Cd<sub>4</sub>Sb<sub>2</sub>S (No. 139) | N12 | average volume per atom: 27 Å3/atom
C<sub>10</sub>H<sub>8</sub>N<sub>2</sub> (No. 14), under 4.5 GPa pressure | PBEsol+D3(BJ) | calculated energy gap: 2.8 eV
C<sub>16</sub>H<sub>24</sub>I<sub>4</sub>CuN<sub>2</sub> (No. 5) | optB86b-vdW+U | largest atomic spin magnetic moment: 0.306 μB
Hf<sub>4</sub>Zr<sub>2</sub>CoBi<sub>2</sub> (No. 38) | HSE06 | formation enthalpy: -0.3 eV per atom